Calculated properties

r2SCAN gives an O atom (bonded to 1 Ga and 2 Zn; to 2 Ga and 1 Zn without the defect; 3.73 Å from the defect) at an O vacancy (charge +2; the missing O was bonded to 2 In, 1 Ga and 1 Zn; nearest metals Ga at 2.2 Å, In at 2.3 Å, In at 2.6 Å, Zn at 3.7 Å and Zn at 3.7 Å) in amorphous InGaZnO4 with a low mass density of 5.53 g cm⁻³ (remark: such values missed their lab check; a learned potential made the glass; includes a lasting rearrangement of the glass) a C_Q (e²qQ/h) of ¹⁷O of 4.00 MHz and a quadrupole asymmetry parameter η of 0.40.